DFT results

DD-RSH-CAM gives the point defect Zn_i in alpha-tin monoxide (P4/nmm) a minimum Zn–Sn interatomic distance in charge state +2 of 2.53 angstrom.